Simulation summary

PBEsol ΔSCF on r2SCAN+rVV10 geometries run on bare anatase-phase TiO2 (101) substrate, Hf atom (in Cl2Hf; bonded to 2 Cl, and to 4 O of the surface) of the adsorbed product of the step HfCl3* → HfCl2* + Cl* (earlier: HfCl4 dissociates at its bond to Cl), surface concentration Γ = 0.86 nm⁻² (remark: not checked against measurements; the product may have lower forms; less sure for a transition metal in a compound) finished: core-level Hf 4f7/2 binding-energy shift (relative to Hf bonded to 4 Cl in gaseous HfCl4) = -2.03 eV
ωB97M-V//ωB97X-D3(BJ) run on gaseous SiH2I, name: iodosilyl radical (remark: not checked against measurements) finished: vertical ionization energy = 8.35 eV, vertical electron affinity = 1.47 eV, adiabatic electron affinity = 2.26 eV, anion vertical detachment energy = 2.80 eV
r2SCAN+rVV10 run on aniline adsorbed on dried amorphous SiO2, with strained, exposed Si and 1.4 free OH per nm², coverage 0.69 × 10¹⁴ cm⁻², molecular state (remark: one small patch, and a learned potential made the glass; the surface is metastable, as it has a lower form) finished: deformation energy of the surface = 0.97 eV, deformation energy of the adsorbate = 0.15 eV, interaction energy of the deformed adsorbate and surface = -2.90 eV, nonlocal dispersion term of the adsorption energy = -0.43 eV
LDA run on Ge-alloyed polar Pca2₁ ZrO2 with Ge on 6.25% of cation sites, (111) film, ε_xx = ε_yy = 0%, single SQS cell (Zr30Ge2O64), lowest unconstrained switching pathway found, 32 f.u. switched (remark: not checked against measurements; the path passes a structure below both polar states) finished: switching barrier = 7.1 meV per formula unit
PBEsol run on Hf-substituted rutile TiO2 (2 Hf_Ti per 8-f.u. cell), one quasi-random cell, stress-free, space group P1, the ideal rutile cell's axes a ≤ b, single domain at 0 K and fixed strain (remark: the same calculation in r2SCAN+rVV10 missed its lab check; the cell is polar, so this may be a frozen ferroelectric's response; undoped rutile TiO2 comes out much too soft) finished: lowest principal static permittivity = 73.7, middle principal static permittivity = 86.7, highest principal static permittivity = 107
r2SCAN on HSE06 geometries run on aluminum nitride (AlN), P(Al), charge -1, spin 1/2, about Cs symmetry, nucleus: N with 1 P at 1.77 Å and 3 Al at 1.88 to 1.95 Å, 1.77 Å from the atom with the most spin, mean of 2 alike (remark: this charge is never the stable one) finished: quadrupole coupling eQVzz/h of ¹⁴N = 1.93 MHz, net spin on the atom (in its Voronoi cell) = 0.053 electrons
ωB97M-V//ωB97X-D3(BJ) run on electron-induced cleavage of a free SiH2(SH) molecule into neutral SiH2, the SH⁺ fragment ion and 2 outgoing electrons (remark: not checked against measurements) finished: thermochemical threshold energy at 0 K = 13.13 eV
transition-state theory on r2SCAN+rVV10 run on borophosphosilicate glass with a 3:2:14 molar ratio of boron to phosphorus to silicon (model composition Si28B6P4O75), one triplet O2 molecule, at one cell's bottleneck, in a ring of 9 Si, 2 B and 11 O atoms, centred 2.05 Å from the nearest atom of the undisturbed glass, closest contact O to B 2.48 Å (remark: not checked against measurements; the glass is a bond-switching model; the search can miss sites where the gas takes an electron or reacts; uncertain by an order of magnitude or more; a real film may be far more permeable) finished: log10 of the permeability in mol/(m s Pa) (that cell's, dilute gas, 25 °C) = -27.6, log10 of the permeability in mol/(m s Pa) (that cell's, dilute gas, 200 °C) = -22.9, log10 of the permeability in mol/(m s Pa) (that cell's, dilute gas, 400 °C) = -20.4, log10 of the permeability in mol/(m s Pa) (that cell's, dilute gas, 900 °C) = -17.9